{"compound": "CdSiN₂", "space_group": "R3m", "method": "vdW-DF-C09", "atomic volume [Å^3/atom]": 12.3}
{"compound": "ordered GeZr₀.₅Ti₀.₅O₃", "space_group": "Pmm2", "method": "PBEsol", "crystal density [g/cc]": 4.833, "mean nearest-neighbour distance [Å]": 1.948, "length of lattice vector a [Å]": 3.862, "b [Å]": 7.657, "c-axis lattice parameter [Å]": 4.420, "average nearest-neighbor distance at the 8-coordinate Ge site [Å]": 2.545}
{"compound": "rock-salt LaSb", "system": "(001) biaxial strain, ε = -2%", "method": "PBEsol", "electronic DOS in a window of about ±0.2 eV centered on the Fermi energy [states/eV per atom]": 0.162, "average v_F [10⁵ m/s]": 5.146, "strain energy E_s [meV/atom]": 14.71, "mean in-plane stress σ_∥ (positive = tensile) [GPa]": -3.544}
{"compound": "cubic CsPbBr₃", "space_group": "Pm3̄m", "system": "at 2 GPa", "method": "GW (G₀W₀@PBE)", "calculated smallest direct gap [eV]": 2.251}
{"compound": "Eu₆Os₇Ga₁₆", "space_group": "Fm3̄m", "method": "PBE+U", "largest local spin magnetic moment μ_spin [Bohr magnetons]": 6.720}
{"compound": "InS", "space_group": "P6₃/mmc", "method": "PET-OMat-S+D3(BJ) (machine-learned potential)", "modulus of rigidity (Hill average) [GPa]": 17.79, "E_Hill [GPa]": 44.81, "stiffness matrix element C11 [GPa]": 75.28, "stiffness matrix element C12 [GPa]": 22.86, "stiffness matrix element C13 [GPa]": 12.52, "stiffness matrix element C33 [GPa]": 44.76}
{"compound": "In2GaAl3N6", "space_group": "Cm", "system": "+0.8% uniaxial strain along [010]", "method": "MACE-MPA-0 (machine-learned potential)", "strain energy E_s [meV/atom]": 0.574, "longitudinal stress in uniaxial tension (+) or compression (−) [GPa]": 1.840}
{"compound": "HfSi₂O₆", "space_group": "C222", "system": "(100) biaxial strain, ε = -2.4%", "method": "PBE", "conduction-band effective mass [m₀]": 0.56}
{"compound": "ordered AlP₀.₅As₀.₅", "space_group": "Pmn2₁", "method": "PBEsol", "static dielectric constant ε_0": 11.1}
{"compound": "AuGa₂", "space_group": "Fm3̄m", "method": "PET-OMat-S (machine-learned potential)", "modulus of rigidity (Hill average) [GPa]": 18.34, "E_Hill [GPa]": 51.19, "stiffness matrix element C11 [GPa]": 95.48, "stiffness matrix element C12 [GPa]": 75.13, "stiffness matrix element C44 [GPa]": 27.18, "Voigt-Reuss-Hill Poisson ratio ν_VRH": 0.396}
{"compound": "NiCu₅", "space_group": "C2/m", "system": "(001) biaxial strain, ε = +1%", "method": "PBEsol", "remark": "doubtful", "mean in-plane stress σ_∥ (positive = tensile) [GPa]": 3.194}
{"compound": "anatase TiO₂", "space_group": "I4₁/amd", "system": "(001) biaxial strain, ε = -2%", "method": "B3LYP", "calculated E_g [eV]": 4.15, "measured": "unstrained TiO2 (anatase, I41/amd): band gap 3.2 eV (bulk value)"}